{"formula": "YScIr(001) surface", "sg": "#62", "case": "d_slab = 17.1 Å", "xc": "r²SCAN+rVV10", "remark": "doubtful: it includes the strain energy of another functional's geometry", "surface energy [J m-2]": 1.4}
{"formula": "CsNiI3", "sg": "P63/mmc", "case": "(10-10) surface, 13.7 Å film", "xc": "PBEsol", "remark": "not the ground state", "CBM depth below vacuum [eV]": 3.9}
{"formula": "Al6As5Sb", "sg": "#146", "case": "Sn substituting for Sb, substituted fraction x = 1/4", "xc": "r2SCAN", "calculated largest Eg near the Fermi energy [eV]": 1.639, "calculated E_LUMO − E_HOMO [eV]": 0.000}
{"formula": "V5Cr", "sg": "P63/mmc", "case": "(10-10) surface, 8.5 Å film", "xc": "HSE12s", "calculated E_gap [eV]": 0.0}
{"formula": "Fe3C", "sg": "P6322", "case": "neutral C vacancy, 24-atom cell", "xc": "PBEsol+DMFT", "maximum dynamically screened moment of a d shell in the paramagnetic state [μ_B]": 1.855, "largest instantaneous d-electron local moment [μ_B]": 2.422}
{"formula": "AgRu(11-20) surface", "sg": "#166", "case": "d_slab = 9.5 Å", "xc": "vdW-DF3-opt1", "D(E) averaged from about 0.2 eV below to about 0.2 eV above EF [states/eV per atom]": 1.454}
{"formula": "Au5Cu4Ge(110) surface", "sg": "#123", "case": "d_slab = 6.6 Å", "xc": "BEEF-vdW", "remark": "doubtful: it includes the strain energy of another functional's geometry", "surface energy [J m-2]": 0.9}
{"formula": "In8GaSn6", "sg": "#148", "xc": "PBEsol", "D(E) averaged from about 0.4 eV below to about 0.4 eV above EF [states/eV per atom]": 0.463, "elastic tensor component C11 [GPa]": 36.40, "elastic tensor component C12 [GPa]": 32.00, "elastic tensor component C13 [GPa]": 47.42, "elastic tensor component C33 [GPa]": 57.78, "elastic tensor component C44 [GPa]": 1.44}